w-AlN, Ni interstitial defect (Ni_{i}), defect conc. 1E20/cm3, q = +2, 2 unpaired e⁻, directional avg., excl. free-carrier scattering | HSE06 (partly with r2SCAN force constants) + T-matrix and Boltzmann transport (remark: the same calculation in r2SCAN missed its lab check on dopants that give free carriers; the defect's scattering is probably a little low; leaves out scattering by the defect's spin or reorientation) | lattice thermal conductivity at 200 K: 228 W/(m K) | lattice thermal conductivity at 400 K: 119 W/(m K) | lattice thermal conductivity at 600 K: 84.1 W/(m K)
B1 MgO, C interstitial defect (C_{i}), 1×10^20 uncharged defects per cm³, each with 2 unpaired electrons | HSE06 (partly with r2SCAN force constants) + T-matrix and Boltzmann transport (remark: the same calculation in r2SCAN missed its lab check; leaves out scattering by the defect's spin or reorientation) | lattice thermal conductivity at 200 K: 57.2 W/(m K) | lattice thermal conductivity at 400 K: 30.9 W/(m K) | lattice thermal conductivity at 600 K: 20.8 W/(m K)
diamond cubic Si (Fd-3m), interstitial V, charge +2, 3 unpaired electrons, no free-carrier scattering, 1e20 defects/cm³ | HSE06 (partly with r2SCAN force constants) + T-matrix and Boltzmann transport (remark: the same calculation in r2SCAN missed its lab check on dopants that give free carriers; leaves out scattering by the defect's spin or reorientation) | lattice thermal conductivity at 200 K: 154 W/(m K) | lattice thermal conductivity at 400 K: 77.8 W/(m K) | lattice thermal conductivity at 600 K: 53.5 W/(m K)
zinc-blende GaAs (F-43m), interstitial B, charge +1, no free-carrier scattering, 1e20 defects/cm³ | PBEsol (partly with r2SCAN force constants) + T-matrix and Boltzmann transport (remark: the same calculation in r2SCAN missed its lab check on dopants that give free carriers; the defect's scattering is probably a little low; from a small supercell, whose images affect the defect strongly) | lattice thermal conductivity at 200 K: 26.3 W/(m K) | lattice thermal conductivity at 400 K: 14.9 W/(m K) | lattice thermal conductivity at 600 K: 10.5 W/(m K)
zinc blende InP, Si interstitial defect (Si_{i}), defect charge +2, concentration 1e20 cm⁻³, carrier-phonon scattering not included | r2SCAN + T-matrix and Boltzmann transport (remark: this method missed its lab check on dopants that give free carriers; the defect's scattering is probably a little low) | lattice thermal conductivity at 200 K: 37.4 W/(m K) | lattice thermal conductivity at 400 K: 20.5 W/(m K) | lattice thermal conductivity at 600 K: 14.1 W/(m K)
monoclinic Ga2O3, Ni at the Ga position (Ni_{Ga}), octahedral Ga site, charge -1, 2 unpaired electrons, no free-carrier scattering, 1e20 defects/cm³, averaged over directions | r2SCAN + T-matrix and Boltzmann transport (remark: this method missed its lab check on dopants that give free carriers; the defect's scattering is probably a little low; leaves out scattering by the defect's spin or reorientation) | lattice thermal conductivity at 200 K: 30.4 W/(m K) | lattice thermal conductivity at 400 K: 13.1 W/(m K) | lattice thermal conductivity at 600 K: 8.46 W/(m K)
3C-SiC, S at the C position (S_{C}), defect charge +2, concentration 1e20 cm⁻³, carrier-phonon scattering not included | PBEsol (partly with r2SCAN force constants) + T-matrix and Boltzmann transport (remark: the same calculation in r2SCAN missed its lab check on dopants that give free carriers; the defect's scattering is probably a little low; may not be converged in the phonon mesh) | lattice thermal conductivity at 200 K: 479 W/(m K) | lattice thermal conductivity at 400 K: 215 W/(m K) | lattice thermal conductivity at 600 K: 143 W/(m K)
monoclinic ZrO2, H at the O position (H_{O}), three-coordinate oxygen site, charge state +1, defect density 1 × 10^20 cm^-3, without electron-phonon scattering, orientationally averaged | PBEsol (partly with r2SCAN force constants) + T-matrix and Boltzmann transport (remark: the same calculation in r2SCAN missed its lab check on dopants that give free carriers; the defect's scattering is probably a little low; the host's anharmonic force constants fit less well than usual) | lattice thermal conductivity at 200 K: 15.9 W/(m K) | lattice thermal conductivity at 400 K: 7.59 W/(m K) | lattice thermal conductivity at 600 K: 5.25 W/(m K)